According to HSE06 on r2SCAN geometries, an In atom (with a share of the trapped electrons; neighbours O at 2.15, 2.15, 2.23, 2.25 and 2.33 Å; nearest metal In at 3.07 Å; 2.63 Å from the defect) at interstitial H (charge -1; as a hydroxyl; nearest metals In at 2.6 Å, In at 2.6 Å, Ga at 2.8 Å, Ga at 2.9 Å and In at 2.9 Å) in amorphous indium gallium oxide with an atomic In:Ga ratio of 2:1 (remark: such values missed their lab check, which had only other elements; a learned potential made the glass; it may ionize in a larger cell; metals trap two of the electrons, and in HSE06 such forms are almost never as stable as charge +1; includes a lasting rearrangement of the glass) has a ¹¹⁵In quadrupole coupling C_Q (eQV_zz/h) of 146 MHz and an EFG asymmetry parameter η of 0.43.